Compound  System  Theory  Remark  ¹⁷O quadrupole coupling constant (C_Q) [MHz]
InGaZnO4 in the amorphous phase  O atom (bonded to 2 In and 1 Ga; 3.86 Å from the defect) at an O vacancy (charge +2; the missing O was bonded to 1 In, 1 Ga and 2 Zn; nearest metals Zn at 2.2 Å, Zn at 2.4 Å, In at 2.4 Å, Ga at 3.0 Å and In at 3.6 Å)  LAK on r²SCAN geometries  such values missed their lab check; a learned potential made the glass; includes a lasting rearrangement of the glass  4.56